Computed values

SnSb2Te4, sheet by HSE06@PBE -> calculated min. direct gap 0.956 eV
Hf2GeSiO8 [I-4m2] by HSE06 hybrid DFT -> calculated band gap 6.78 eV
ordered Mg0.5Zn0.5In2O4 [F-43m, No. 216] by PW91 -> formation energy from the elements -1.82 eV/atom
CuAlSSe [Cc, No. 9] by SevenNet-0 (machine-learned potential) -> formation energy from the elements -0.73 eV/atom